DFT results

Within HSE06 on r2SCAN geometries, the Frank partial bounding an extrinsic stacking fault in boron arsenide (F4̄3m, cubic) (partial with b = 1/3⟨111⟩ bounding a (111) stacking fault, ξ ∥ ⟨110⟩, lowest-energy core of those found, dipole supercell with cores 17 Å apart) (remark: not checked against measurements; the cell has little or no gap, so it may not be converged) is found to have a total energy per unit length of dislocation line, E_core + Eel + ESF, As/B core average of 1.959 eV/Å. An O atom (bonded to 1 In and 2 Ga at 1.83 to 2.27 Å) in a-InGaZnO (In:Ga:Zn = 2:2:1) (quenched, defect-free, sample ID 8) was studied in HSE06 on r2SCAN geometries (remark: such values missed their lab check; a learned potential made the glass), where its ¹⁷O quadrupolar coupling constant C_Q equals 5.03 MHz. Within r2SCAN on r2SCAN+rVV10 geometries, a vacancy of Ga at the 180° domain wall on (21-30) in wurtzite GaN (an IDB* with a kink every 2½ cells, whose step moves those kinks, charge -3, one defect per 87 Å² of wall) (remark: not checked against measurements; uncorrected for its images' field, which can attract the wall) is found to have a defect-to-DW binding energy (positive means attraction) of 0.581 eV and an absolute value of the defect energy difference between the two domains of 0.000 eV. An ordered monolayer of the thiol C2H6S (R-SH → RS* + ½ H2, R = ethyl) on clean silver (111) surface (3.97 molecules/nm², 2 per cell) was studied in rev-vdW-DF2 (remark: this kind of calculation missed its lab check; without the metal adatoms that real thiolates bind), where its SAM thickness (uncoated surface's top atom to molecules' top atom, H atoms excluded) equals 3.9 Å. Within RPBE, substitutional Mo on the Al site (Mo_Al) in scandium trialuminide (Pm3̄m, cubic) (remark: not checked against measurements) is found to have a formation energy relative to the most stable Mo site in the extreme Al-rich limit, where a native defect has zero formation energy of 1.40 eV, a formation energy relative to the most stable Mo site in the extreme Sc-rich limit, where a native defect has zero formation energy of 0.00 eV and a formation energy relative to the most stable Mo site, at the midpoint of the chemical potential range of 0.00 eV. the elementary step CHNC* + * → HCN* + C* on Mo(111) was studied in harmonic transition-state theory on RPBE//rev-vdW-DF2, where its log₁₀ of the forward rate constant kf (s⁻¹) at 200 °C equals 2.2, its log₁₀ of the forward rate constant kf (s⁻¹) at 300 °C equals 4.1, its log₁₀ of the forward rate constant kf (s⁻¹) at 400 °C equals 5.4 and its base-10 logarithm of the per-site reverse rate constant in s⁻¹ at 300 °C and unit coverages equals 0.4. Within r2SCAN+rVV10, AlMe2Cl adsorbed on hydroxylated β-Ga2O3(010), with 5.8 terminal OH and 5.8 bridging OH per nm² (molecular adsorption, coverage 0.73 nm⁻²) (remark: not checked against measurements; counts from the monomer, though the vapour can be largely dimers) is found to have an adsorption energy (negative if bound) of -2.04 eV. An O atom (bonded to 2 In and 1 Ga at 1.85 to 2.20 Å) in non-crystalline In-Ga oxide of metal composition In:Ga = 3:1 (quenched, defect-free, sample ID 3) was studied in LAK on r2SCAN geometries (remark: such values missed their lab check; a learned potential made the glass), where its ¹⁷O quadrupolar coupling constant C_Q equals 4.50 MHz. Within PBEsol ΔSCF on HSE06 geometries, a Si atom (bonded to 3 O at 1.61 to 1.66 Å and 1 Si at 2.52 Å; 1.2 Å from the defect's centre; 2.4 Å into the amorphous SiO2 from the Si0.75Ge0.25/SiO2 interface at the channel's upper face) at an O vacancy (charge 0; 2.2 Å into the amorphous SiO2 from the Si0.75Ge0.25/SiO2 interface at the channel's upper face) in a stack of Si₀.₇₅Ge₀.₂₅(001) channel strained to Si with HfO₂/SiO₂ as gate dielectric (remark: atoms' shifts narrowly missed their lab check; one small model of the interface; the alloy is an ordered stand-in; the frozen core made Si's shifts 12% too large in test molecules; includes this model's interface dipole) is found to have a Si 2p core-level shift relative to the mean binding energy inside defect-free Si₀.₇₅Ge₀.₂₅ of 2.73 eV, an initial-state term of the Si 2p XPS chemical shift, measured from the mean peak position within the Si₀.₇₅Ge₀.₂₅ layer of the defect-free model of 1.30 eV and a core-hole screening term in the silicon 2p photoemission shift from the mean line inside the Si₀.₇₅Ge₀.₂₅ before the defect is introduced of 1.43 eV. gaseous CBrI2 (name: bromodiiodomethyl radical) was studied in CCSD(T)//ωB97X-D3(BJ), where its IE_ad equals 7.57 eV. Within HSE06 on r2SCAN geometries, an O atom (bonded to 1 In and 2 Ga at 1.82 to 2.09 Å) in non-crystalline In-Ga oxide of metal composition In:Ga = 1:1 (quenched, defect-free, sample ID 4) (remark: such values missed their lab check; a learned potential made the glass) is found to have a ¹⁷O quadrupolar coupling constant C_Q of 5.52 MHz. A Zn atom (bonded to 5 O at 2.00 to 2.40 Å) in amorphous InGaZnO4 (cooled at 3 K/ps) (defect-free, quenched sample 5) was studied in r2SCAN with semicore states (remark: such values missed their lab check; a learned potential made the glass), where its ⁶⁷Zn NMR quadrupolar coupling parameter C_Q equals -22.9 MHz. Within rev-vdW-DF2//r2SCAN+rVV10, the etch reaction CdF2(s) + HCl(g) → CdFCl(g) + HF(g) of bulk CdF2 (Fm-3m) (remark: only r2SCAN+rVV10 has a lab check's verdict) is found to have a net reaction energy per atom removed of 1.74 eV. Within ωB97M-V/SMD//B3LYP-D4, the first transition state in the aqueous cleavage of the Si-N bond of Si(NHSiH3)2F-NHSiH3 (a cluster model of silicon nitride) by H3PO4 with H3O⁺ (3 further explicit waters, etchant at 1 mol/L, its parts already together, associative path; at this point: Si-O forms) is found to have a WBI(Si–N_leaving) of 0.55, an IAO atomic charge at the Si centre of 1.88 e, a partial charge on the leaving nitrogen from intrinsic atomic orbital analysis of -0.95 e and a Si-O Wiberg bond order (forming bond) of 0.04. Within r2SCAN+rVV10//rev-vdW-DF2, Si-terminated NbSi₂(101̄2) with an adlayer of N atoms (surface cell area 1.53 nm²) (remark: not checked against measurements; the surface itself rearranges) is found to have an E_f per adsorbate at 2.0 nm⁻² (average, referenced to N₂(g)) of -1.26 eV, an E_f per adsorbate at 3.9 nm⁻² (average, referenced to N₂(g)) of -1.16 eV, an E_f per adsorbate at 5.9 nm⁻² (average, referenced to N₂(g)) of -1.08 eV and an E_f per adsorbate at 11.7 nm⁻² (average, referenced to N₂(g)) of -0.94 eV. An O atom (bonded to 2 In and 1 Ga at 1.82 to 2.11 Å) in amorphous In-Ga oxide (In:Ga = 1:2) (defect-free, quenched sample 1) was studied in LAK on r2SCAN geometries (remark: such values missed their lab check; a learned potential made the glass), where its ¹⁷O quadrupolar coupling constant C_Q equals 4.61 MHz. polar orthorhombic (Pca21) Hf₀.₅Zr₀.₅O₂ with Ge on 6.25% of the cation sites (polar-phase (111) in-plane lattice, ε∥ = +2%, this phase in its lowest-energy epitaxial orientation, single quasirandom Hf₁₅Zr₁₅Ge₂O₆₄ supercell) was studied in r²SCAN (remark: not checked against measurements), where its shortest lattice parameter of the pseudocubic cell equals 5.066 Å, its intermediate pseudocubic lattice parameter equals 5.085 Å and its longest pseudocubic lattice constant equals 5.354 Å. the gas-phase reaction Ru(cyclo[CHCHCHCHN])(EtCp) + Si(NH2)4 → Ru(NHSi(NH2)3)(EtCp) + cyclo[CHCHCHCHNH] (second reactant: a molecular model of an amino group; surface modeled: silicon nitride) was studied in PW6B95-D3(BJ)//ωB97X-D3(BJ) (remark: not checked against measurements; the new group bends back onto the metal, which a surface may not allow), where its reaction enthalpy ΔHr (298 K) equals 108.9 kJ/mol. A defect pair of substitutional P on the Si site and a N vacancy (P_Si–V_N) in beta-silicon nitride (charge -3, spin 1/2, on the N site with 3 Si at a mean 1.74 Å, about Cs symmetry, nucleus: Si with 4 N at 1.62 to 1.77 Å, 3.41 Å from the atom with the most spin) was studied in DD-PBE0 on HSE06 geometries (remark: its atoms moved far from the named sites; the isotropic part lacks core polarization), where its Fermi-contact hyperfine coupling a for silicon-29 equals 7.82 MHz and its A_dip(²⁹Si) (A∥ = A_iso + 2A_dip) equals -0.40 MHz. the reaction RuF5* + Si(CH3)3* → RuF4* + SiF(CH3)3* on Ru(0001) was studied in optB88-vdW//rev-vdW-DF2 (remark: the same calculation in rev-vdW-DF2 missed its lab check; a lower minimum lies just before the saddle; further bonds break past the saddle), where its reaction barrier referenced to the separately adsorbed reactants equals 0.40 eV. the gas-phase dissociative ionization e⁻ + GeH3(tBu) → GeH2(tBu) + H⁺ + 2 e⁻ was studied in B2GP-PLYP-D3(BJ)//ωB97X-D3(BJ) (remark: not checked against measurements), where its thermochemical reaction threshold ΔE(0 K) equals 17.10 eV. C on Si's site next to interstitial O in alpha-quartz SiO2 (P3221) (charge +1, C1 symmetry, local vibrational mode: the highest of 2) was studied in PBEsol at r2SCAN's lattice (remark: its lab check passed, but had no case like this), where its harmonic frequency equals 1501 cm⁻¹. The reaction PC4H11O3* → PC4H10O2* + HO* at a full inhibitor layer of butylphosphonic acid (bound by BuPO3H2 → PC4H10O3* + ½ H2; 5.4 per nm²) on pristine W(110) (1.48 nm² supercell) was studied in RPBE//r2SCAN+rVV10 (remark: r2SCAN+rVV10 missed its lab check on layers' densities and losses; an unconfirmed saddle; other bonds change too), where its largest barrier from any local minimum along the path equals 1.07 eV. An ordered monolayer of the thiol C11H24OS (R-SH → RS* + H*, R = 11-hydroxyundecyl, H* on a surface anion) on bare monoclinic HfO2(001) was studied in optB88-vdW on rev-vdW-DF2 geometries (remark: not checked against measurements; a small difference, which magnifies errors; at one density or more, includes a rearrangement of the surface), where its ΔE_rxn per additional molecule for a coverage change from 2.53 to 3.79 nm⁻² (exothermic if negative) equals -3.1 eV. Within scalar-relativistic PBE0, an isolated pair of neutral O and Zr atoms (lowest electronic state found, head-on collision, by centre-of-mass energy) (remark: not checked against measurements) is found to have a classical turning point at 1000 eV of 0.4325 Å and a classical turning point at 3000 eV of 0.2816 Å. An In atom (bonded to 6 O; to 5 O without the defect; 2.05 Å from the defect) at an O vacancy (charge +2; the missing O was bonded to 3 In and 1 Ga; nearest metals In at 2.0 Å, In at 2.4 Å, In at 2.7 Å, Ga at 2.9 Å and In at 3.2 Å) in a-InGaZnO (In:Ga:Zn = 4:2:3) was studied in HSE06 on r2SCAN geometries (remark: such values missed their lab check, which had only other elements; a learned potential made the glass; the sign means little, as η is near 1), where its ¹¹⁵In NQCC (C_Q) equals -180 MHz. A Ga atom (neighbours O at 1.86, 1.86, 1.89 and 1.94 Å; nearest metal Ga at 3.09 Å; 4.28 Å from the defect) at an O vacancy (charge +1; the missing O was bonded to 2 Ga and 2 Zn; nearest metals Ga at 1.8 Å, Ga at 2.0 Å, Zn at 2.5 Å, Zn at 2.5 Å and Zn at 2.8 Å) in amorphous Ga-Zn oxide (Ga:Zn = 2:1) was studied in r²SCAN (remark: not checked against measurements; a learned potential made the glass; this method's Ga and In couplings were 30 to 70% too small in two measured radicals; the isotropic part lacks core polarization; this form is never the stable one in HSE06), where its a_iso for ⁶⁹Ga equals 429 MHz, its smallest-magnitude ⁶⁹Ga A-tensor principal value equals 421 MHz, its gallium-69 principal hyperfine parameter A of intermediate magnitude equals 421 MHz and its gallium-69 principal hyperfine parameter A of largest magnitude equals 445 MHz. Within r2SCAN + SOC, La₇Ni₃ (P6₃mc, hexagonal) (r2SCAN-relaxed structure) is found to have a ρ₀λ product along a (constant mean free path approximation) of 38.0 ×10⁻¹⁶ Ω m², a ρ₀λ product along c (constant mean free path approximation) of 24.6 ×10⁻¹⁶ Ω m² and a resistivity times electron mean free path (same λ for all states, from the directional mean of the conductivity) of 32.2 ×10⁻¹⁶ Ω m². Within r²SCAN, polar orthorhombic (Pca21) HfO2 with Al on 6.25% of the cation sites and Nb on 6.25% of the cation sites (stress-free, one quasi-random Hf28Al2Nb2O64 cell, uniform polarization reversal with oxygen crossing the cation planes, through Pbcm) (remark: not checked against measurements) is found to have a polarization switching barrier of 168.8 meV per formula unit, a relative energy of the reversed state (initial state = 0, dopants not redistributed) of 2.4 meV per formula unit and a c-axis spontaneous polarization, half the polarization change on switching of 76.8 μC/cm². the dissociation of adsorbed CHCHCHCO into adsorbed CHCHCHC and O on Cu(111) was studied in harmonic transition-state theory on RPBE//rev-vdW-DF2, where its log₁₀ of the forward rate constant kf (s⁻¹) at 200 °C equals -4.5, its log₁₀ of the forward rate constant kf (s⁻¹) at 300 °C equals -1.4, its log₁₀ of the forward rate constant kf (s⁻¹) at 400 °C equals 0.7 and its base-10 logarithm of the per-site reverse rate constant in s⁻¹ at 300 °C and unit coverages equals 5.7. In on Al's site in α-Al2O3 (R-3c) (neutral, averaged over directions) was studied in PBEsol (partly with r2SCAN force constants) + T-matrix and Boltzmann transport (remark: the same calculation in r2SCAN missed its lab check), where its critical defect concentration for a 10% drop in κL at 300 K equals 2.4e+19 cm⁻³ and its critical defect concentration for a 50% drop in κL at 300 K equals 4.6e+20 cm⁻³. Within RPBE-D3(0) on r2SCAN+rVV10 geometries, one Ne atom on free-standing monolayer 1H-MoS2 with O in place of one S of the upper face (remark: r2SCAN+rVV10 missed its lab check on the few such cases measured) is found to have an adsorption energy (in its physisorption well on the upper side, negative if bound) of -0.049 eV.